Simulation summary

| Crystal | Symmetry | Functional | Density [g/cm³] | Energy above competing phases [meV/atom] | Cohesive energy [eV/atom] |
|---|---|---|---|---|---|
| ordered Cd0.5Zn0.5Se | P-4m2, No. 115 | r2SCAN meta-GGA | 5.44 | 15 | 2.69 |